| Compound | Symmetry | Functional | Magnetisation with spins free to turn [T] | Lead of the lowest order, collinear or not, over parallel spins [meV per magnetic atom] |
|---|---|---|---|---|
| hexagonal NiMn3 | #194 | DFT-r2SCAN | 0.00 | 219 |
| spinel zinc thiochromite | - | DFT-r2SCAN | 0.00 | 1 |